DFT results

Task: estimate the r2SCAN ΔSCF on r2SCAN+rVV10 geometries result for an Al atom (bonded to 3 C, and to 2 Ni and Al of the surface) of intact adsorbed AlEt3 on pristine NiAl (110) facet (coverage 1.08 per nm²) (remark: its lab check passed, but had no case like this; its calibration, in a metal, may not carry over).
Answer: Al 2p3/2 BE (vs. EF, one-point calibration to experiment) 72.28 eV

Task: estimate the r2SCAN result for an O atom (bonded to 3 In; to 3 In and 1 Zn without the defect; 2.07 Å from the defect) at an O vacancy (charge +2; the missing O was bonded to 4 In; nearest metals In at 2.4 Å, In at 2.4 Å, In at 2.5 Å, In at 2.7 Å and Zn at 3.0 Å) in amorphous InZnO_x (In/Zn = 1/2) (remark: such values missed their lab check; a learned potential made the glass; the structure isn't a minimum in HSE06).
Answer: nuclear quadrupole coupling constant C_Q of ¹⁷O 3.91 MHz and quadrupole asymmetry parameter η 0.38

Q: What does detailed balance with unit sticking on rev-vdW-DF2 give for CO2 adsorbed on Mo(111) (remark: this method missed its lab check on binding energies)?
A: The desorption rate constant at 200 °C, log10(k/s⁻¹) is -4.9, the desorption rate constant at 300 °C, log10(k/s⁻¹) is -1.3 and the desorption rate constant at 400 °C, log10(k/s⁻¹) is 1.3.

Task: estimate the r2SCAN+rVV10 result for the reaction SiMe3(NMe2) → SiMe3* + NMe2* (SiMe3(NMe2) = (dimethylamino)trimethylsilane) on bare Cu(111) (0.88 nm² cell).
Answer: net Bader charge of the reacting Cu atom at the TS -0.13 e, net Bader charge of the reacting Si atom at the TS 2.33 e and net Bader charge of the reacting N atom at the TS -1.10 e

Q: What does optB88-vdW//rev-vdW-DF2 give for the tetragonal NbAl3(101) surface [I4/mmm] (outer planes as cut: Al/Nb/Al/Al at depths of 0.0/0.9/1.8/2.6 Å, axes: 3.8 × 3.8 × 8.6 Å) (remark: not checked against measurements)?
A: The surface formation energy (at mid-range chemical potentials) is 2.38 J/m^2.

Task: estimate the PBEsol result for the band of the B-F stretch of F bonded to B and Ru (one mode per cell) at the reacting site before the step F* + BF2* → BF3 (earlier: BF3 dissociates at its bond to F) on adsorbate-free Ru(0001) (1.0 nm² cell) (remark: such values missed their lab check in r2SCAN+rVV10).
Answer: ν̃_harm 965 1/cm

Q: What does HSE06 ΔSCF give for a Si atom (bonded to 1 H at 1.46 Å, 1 O at 1.64 Å, 1 Si at 2.34 Å and 1 Ge at 2.36 Å; 0.7 Å into the Si0.5Ge0.5 from the interface) in a stack of SiO2 on the (001) surface of Si0.5Ge0.5 constrained in plane to the silicon lattice (remark: atoms' shifts narrowly missed their lab check; one small model of the interface; the alloy is an ordered stand-in; the frozen core made Si's shifts 12% too large in test molecules)?
A: The silicon 2p binding energy minus its average over the interior of the Si0.5Ge0.5 is 0.91 eV.

Q: What does harmonic transition-state theory on r2SCAN+rVV10//rev-vdW-DF2 give for the elementary step Co(CO)3(NO)* + O* → Co(CO)2(NO)* + CO2* on Co(0001) (remark: the same calculation in rev-vdW-DF2 missed its lab check on barriers; a ligand is bound by another atom than usual; its magnetic state may differ from rev-vdW-DF2's; only an estimate, as no saddle converged)?
A: The log10 of the forward rate coefficient in s⁻¹ per surface site at 200 °C, for unit coverages of the reactants is -2.3, the log10 of the forward rate coefficient in s⁻¹ per surface site at 300 °C, for unit coverages of the reactants is 0.6 and the log10 of the forward rate coefficient in s⁻¹ per surface site at 400 °C, for unit coverages of the reactants is 2.6.

Task: estimate the transition-state theory on optB88-vdW//r2SCAN+rVV10 result for the reaction [C2H3O2]* + Hf(NMe2)4 → NMe2* + [C2H3O2]Hf(NMe2)3* (Hf(NMe2)4 = tetrakis(dimethylamido)hafnium) at a full inhibitor layer of acetic acid (bound by AcOH + OH* → C2H3O2* + H2O; 5.4 per nm²), less one molecule per cell, on amorphous Al2O3 surface bearing 7.2 OH groups per nm² (1.11 nm² cell, gas at 10 Pa) (remark: not checked against measurements; one patch of a glass that a learned potential made; the reference layer relaxed to a lower form; the slab has a lower form; with estimated vibrations).
Answer: Arrhenius activation energy of the reaction from the adsorbed state at 250 °C 1.70 eV, log10 of the forward rate constant from the adsorbed state (s⁻¹) at 250 °C -3.3 and log10(forward TOF / s⁻¹) at 250 °C, without the back reaction -11.4

Task: estimate the rev-vdW-DF2//r2SCAN+rVV10 result for H2 adsorbed on a full inhibitor layer of benzaldehyde (bound by benzaldehyde → C7H5O* + ½ H2; 2.0 per nm²) on clean tungsten (110) surface (1.48 nm² cell) (remark: r2SCAN+rVV10 missed its lab check on layers' densities and losses).
Answer: adsorption energy for molecular (undissociated) adsorption, negative if favourable -0.05 eV

Q: What does PBE0-D3(BJ) give for the gas-phase reaction ZrCp(OiPr)3 → ZrCp(OH)(OiPr)2 + propene (remark: not checked against measurements)?
A: The HTS − H_reactants at 298 K, single step is 259.3 kJ/mol and the one-step entropy change on activation at 298 K and 1 bar is -5 J/(mol K).

Q: What does r2SCAN+rVV10 give for the reaction HexSH → C6H13S* + H* (by S-H scission, with the H going to the surface's N; HexSH = hexanethiol) on bare TiN(100) (1.16 nm² cell) (remark: this method missed its lab check on barriers; crowded by its periodic images)?
A: The energy barrier with respect to the adsorbed state is 0.26 eV.